crystal & symmetry & case & theory & remark & result \\
\hline
a-InGaZnO (In:Ga:Zn = 3:1:1) & - & O atom (neighbours Ga at 1.86 Å (which has 4 O), Zn at 2.06 Å (5 O), In at 2.34 Å (6 O), In at 2.48 Å (5 O)), quenched, defect-free, sample ID 6, 1 eV broadening applied, energy calibrant: measured ZnO peak & LAK with a full core hole on r²SCAN geometries & not checked against measurements; a learned potential made the glass & σ$_{peak}$ (O K-edge absorption, 1st of 4 peaks) 1.25 Mb; O K-edge XAS peak cross-section (peak 2 of 4) 0.75 Mb; O K-edge absorption cross section at the 3rd of 4 peaks 0.49 Mb; absolute height of the 4th of 4 oxygen K-edge XAS peaks 0.40 Mb \\
monoclinic HfO$_{2}$ & P2$_{1}$/c & Al$_{\mathrm{Hf}}$–Nb$_{\mathrm{Hf}}$ complex, +1 charge state, S = 1/2, symmetry close to C1 & r²SCAN on HSE06 geometries & a lower, rearranged state exists & integrated spin density summed over all Al sites -0.01 electrons; integrated spin density summed over all Hf sites -0.03 electrons; integrated spin density summed over all Nb sites 0.00 electrons; integrated spin density summed over all O sites 1.04 electrons \\
β-Si$_{3}$N$_{4}$(0001) functionalized with 6.0 NH$_{2}$ and 6.0 NH per square nanometer & - & reaction N-Zr(NH2)2(NMe2)* + NH3 → N-Zr(NH2)3* + HNMe2 (co-reactant's ligand exchange; following N-H* + Zr(NMe2)4 → N-Zr(NMe2)3* + HNMe2 and then N-Zr(NMe2)3* + NH3 → N-Zr(NH2)(NMe2)2* + HNMe2 and then N-Zr(NH2)(NMe2)2* + NH3 → N-Zr(NH2)2(NMe2)* + HNMe2; the grafted Zr is bonded to one N, one NH and one NH2 of the surface), cell area 1.50 nm² & rev-vdW-DF2//r²SCAN+rVV10 & not checked against measurements & reaction energy from separated reactants to separated products 0.23 eV; overall reaction energy at the most favourable site found (isolated reactants → isolated products) 0.18 eV; ΔE (separated reactants → adsorbed products, before desorption) -0.22 eV; desorption energy of the gas-phase product 0.45 eV \\
Br/Ge(100)-(2×1) with Br-Ge-Ge-Br dimers & - & etch step (*Ge)2(*GeBr)GeBr + H2O(g) → (*Ge)2GeBr(OH) + *GeHBr (H2O breaking the Ge-Ge dimer bond), cell area 1.28 nm² & rev-vdW-DF2//r²SCAN+rVV10 & r2SCAN+rVV10 missed its lab check on barriers & activation energy from the adsorbed state 1.65 eV; relative TS energy (separated reactants = 0) 1.18 eV; backward barrier 0.21 eV; overall E$_{a}$ (max. rise from any state to a later state) 1.65 eV \\
ZnTe (F-43m) with N replacing 3.12% of the Te atoms (5.6×10²⁰ cm⁻³) & - & periodically repeated neutral impurity, at the pure host's r2SCAN+rVV10 lattice constants, SOC not included & DFT (r2SCAN) & not checked against measurements & relative band velocity at E$_{F}$ (doped/undoped, with the dopant-array band-folding correction) 0.95; fraction of spectral weight remaining in the unfolded band at the Fermi surface (FS) 90 %; projection of the band onto N atoms at the Fermi surface 1.0 %; replaced-atom character of the undoped band at the Fermi surface 2.6 % \\
a-InGaZnO (In:Ga:Zn = 1:4:1) & - & Ga atom (bonded to 5 O at 1.86 to 2.04 Å) (the higher in coupling of 2 such), defect-free, melt-quenched sample 4 & LAK on r²SCAN geometries & such values missed their lab check; a learned potential made the glass & ⁷¹Ga quadrupolar coupling constant C_Q 21.8 MHz \\
GaAs (F-43m) with Pb on 6.25% of the Ga sites (1.4×10²¹ cm⁻³) & - & periodic array of neutral dopants, at the undoped r2SCAN lattice, no spin-orbit coupling & TASK on r²SCAN geometries & not checked against measurements; its carriers are neither clearly free nor bound; the conduction band edge is ill-defined & doping-induced shift of the lowest level of the split conduction band edge (minority spin) -0.368 eV; weight of the conduction band minimum (CBM) state in its lowest split level, minority spin 55 %; doping-induced conduction-band-edge shift ΔE$_{c}$ for the second-lowest split component (minority spin) 0.198 eV; spectral weight of the second-lowest-energy component of the split conduction band minimum in the minority-spin channel 43 % \\
amorphous oxide of Ga and Zn in the atomic ratio 5:1 & - & O atom (bonded to 2 Ga and 1 Zn; 3.43 Å from the defect) at an O vacancy with one H 2.4 Å away (charge -1; as H on metal; the missing O was bonded to 2 Ga and 1 Zn; the metals nearest to the vacant site are Ga at 1.5 Å, Zn at 1.7 Å, Ga at 2.1 Å, Ga at 2.6 Å and Ga at 2.9 Å) & HSE06 on r²SCAN geometries & such values missed their lab check; a learned potential made the glass; metals trap two of the electrons & C_Q (e²qQ/h) of ¹⁷O -5.44 MHz \\
elementary step BH$_{2}$OC(CH$_{3}$)(CHC(CH$_{3}$)(O))(ads) → acac(ads) + BH$_{2}$(ads) on the Ru(10$\bar{1}$5) surface & - & acac: acetylacetonate & harmonic transition-state theory on r²SCAN+rVV10//rev-vdW-DF2 & the same calculation in rev-vdW-DF2 missed its lab check on barriers; a lower, chelated state may have been missed & log10 of the rate constant of the forward reaction in s⁻¹ at 200 °C 7.1; log10 of the rate constant of the forward reaction in s⁻¹ at 300 °C 8.3; log10 of the rate constant of the forward reaction in s⁻¹ at 400 °C 9.2 \\
a-InGaZnO (In:Ga:Zn = 5:1:6) & - & O atom (bonded to 3 In; to 4 In without the defect; 2.95 Å from the defect) at interstitial H (charge -1; as H on metal; nearest metals In at 1.8 Å, In at 1.9 Å, In at 2.8 Å, Ga at 3.1 Å and In at 3.5 Å) & LAK on r²SCAN geometries & such values missed their lab check; a learned potential made the glass; usually not the lowest form at this charge; includes a lasting rearrangement of the glass & C_Q (e²qQ/h) of ¹⁷O 3.73 MHz \\
F-covered Nb(110) at a coverage of 19.6 F atoms/nm², starting from the clean surface & - & removal of one surface atom as NbF5(g), 0.92 nm² supercell & RPBE//r²SCAN+rVV10 & not checked against measurements; a rebuilt layer, which a real surface needn't reach; an upper bound & E$_{rem}$, lowest value among the sites found, any ligands sourced from the surface -0.31 eV \\
initially bare Si(100), with buckled dimers (p(2×2)), after adsorbing 3.4 S per nm² & - & removal of one surface atom as Si(g), 1.18 nm² cell & r²SCAN+rVV10 & not checked against measurements; a rebuilt layer, which a real surface needn't reach; an upper bound & E$_{rem}$, lowest value among the sites found, any ligands sourced from the surface 6.00 eV \\
ZrO$_{2}$ (polar orthorhombic, No. 29) doped with Si and Sn on 3.12% and 3.12% of the cation sites respectively & - & zero pressure, single Zr$_{30}$SiSnO$_{64}$ SQS realization, lowest switching path found with all atoms free to move independently, 32 f.u. & r²SCAN+rVV10 & not checked against measurements; the path passes a structure below both polar states & polarisation switching barrier 2.5 meV per formula unit \\
an Al vacancy near the interface of pseudomorphic Al0.5Ga0.5N on GaN(0001) & - & 3.5 Å into the Al0.5Ga0.5N from interface 2, the N face, (000-1), of GaN against Al0.5Ga0.5N, at a site bonded to 4 N, Fermi level at the VBM of GaN, against fcc Al & DFT (r2SCAN) & one site in one model; a broken-symmetry spin state; not checked against measurements & E^f (q = +1) 9.47 eV \\
amorphous oxide of In and Zn in the atomic ratio 1:5 & - & Zn atom (bonded to 4 O; 3.93 Å from the defect) at an O vacancy (charge +2; the missing O was bonded to 2 In and 2 Zn; nearest metals Zn at 2.0 Å, In at 2.4 Å, Zn at 2.6 Å, In at 2.9 Å and Zn at 3.3 Å) & LAK on r²SCAN geometries & such values missed their lab check; a learned potential made the glass & ⁶⁷Zn NQCC (C_Q) -17.6 MHz \\
Sb substituting for Si at the coincidence interface of Si-terminated NiSi2(111) with Ta-terminated WC-type TaN(0001) & - & one solute atom per 0.88 nm², matched at 7:12 surface cells, rotated by 10.9°, TaN strained by -1% and -1% & DFT (PBEsol) & not checked against measurements; an idealized interface, with no sites tried inside the TaN & minimum segregation energy over all sites, relative to a substitutional site in bulk NiSi$_{2}$ (negative if bound) -0.80 eV \\
Si_Hf substitutional defect near the interface of Hf$_{0.5}$Zr$_{0.5}$O$_{2}$(100) in its orthorhombic phase on amorphous SiO$_{2}$ & - & depth 6.3 Å in o-Hf$_{0.5}$Zr$_{0.5}$O$_{2}$ (from interface 1), 7-fold O-coordinated site & hybrid DFT (HSE06) & one site in one model; a metastable level; involves a charge at which the stack's own anions bond to each other; this method missed its lab check & (+2/+1) charge transition level above the VBM of orthorhombic Hf$_{0.5}$Zr$_{0.5}$O$_{2}$ 1.30 eV; (+2/+1) transition level below the conduction band minimum of orthorhombic Hf$_{0.5}$Zr$_{0.5}$O$_{2}$ 4.27 eV; thermodynamic transition level ε(+2/+1) relative to the valence band maximum of amorphous SiO$_{2}$ 1.96 eV; depth of the (+2/+1) defect level below the conduction band edge of amorphous SiO$_{2}$ 5.52 eV \\
initially bare W(110), after adsorbing 1.2 Br per nm² & - & 0.85 nm² cell & r²SCAN+rVV10 & from a provisional projection & initial-state average ICOHP of the back bonds to W left unbroken, for surface W that gains 1 added Br neighbours -2.60 eV; post-modification mean ICOHP of surviving W-W back bonds at surface W bonded to 1 added Br -2.45 eV \\
m-O$_{2}$Zr & - & point defect C$_{\mathrm{i}}$, spin magnetic moments of 0 and 1 μB in charge states +4 and +3, respectively, metastable in charge state +4 & r²SCAN + one-dimensional multiphonon theory with HSE06 coupling & one charge is never the lowest (negative U); the host also self-traps holes; the repulsion is overstated; depends on where the coupling is taken; such values missed their lab check badly, and real capture can be far faster & direct MPE hole capture cross section at room temperature (initial charge +3) 1.1e-20 cm² \\
niobium substituting for hafnium near the interface of amorphous HfO$_{2}$ on amorphous SiO$_{2}$ & - & 0.2 Å from interface 2 in a-HfO$_{2}$, coordinated by 7 O & hybrid DFT (HSE06) & one site in one model; this method missed its lab check & isotropic 93Nb hyperfine splitting constant of the atom bearing the most spin density, in the 0 charge state -404.8 MHz \\
a-InGaZnO (In:Ga:Zn = 3:2:1) & - & O atom (bonded to 3 In; to 4 In without the defect; 2.52 Å from the defect) at an O vacancy (charge 0; the missing O was bonded to 2 In, 1 Ga and 1 Zn; nearest metals Zn at 1.5 Å, Ga at 1.7 Å, In at 2.2 Å, In at 2.7 Å and In at 3.2 Å) & LAK on r²SCAN geometries & such values missed their lab check; a learned potential made the glass & C_Q (e²qQ/h) of ¹⁷O 3.90 MHz \\
SiH$_{4}$* → SiH$_{3}$* + H* on Ni-precovered, Si-terminated NiSi$_{2}$(111) (15.6 Ni/nm²) & - & supercell area of 1.15 nm² & rev-vdW-DF2 & this method missed its lab check on clean surfaces' barriers & activation barrier relative to the adsorbed reactant 0.10 eV; reverse E$_{a}$ relative to isolated adsorbed products 0.27 eV; transition-state energy relative to the gas-phase reactant -1.48 eV \\
C & Fd-3m & W on C's site, neutral, 2 unpaired electrons & PBEsol (partly with r²SCAN force constants) + T-matrix & not checked against measurements; leaves out scattering by the defect's spin or reorientation; from a small supercell, whose images affect the defect strongly & lowest frequency of resonant phonon scattering, identified from phase shifts, sharp or broad 4.1 THz \\
H$_{3}$PO$_{4}$-promoted hydrolytic Ge-H bond rupture in the Ge(SiH$_{3}$)$_{3}$-H cluster of SiGe in water & - & direct mechanism with no adduct intermediate, 3 additional explicit waters, etchant concentration 1 mol/L & r²SCAN-D4/SMD//B3LYP-D4 & this method missed its lab check & reactant-complex free energy at 25 °C, referenced to the free reactants 34.0 kJ/mol; G(TS) − ΣG(isolated reactants) at 25 °C for Ge–O formation and Ge–H scission with H transfer 140.6 kJ/mol; Gibbs energy ΔG of the post-reactive complex relative to the reactants at infinite separation (25 °C) 38.8 kJ/mol \\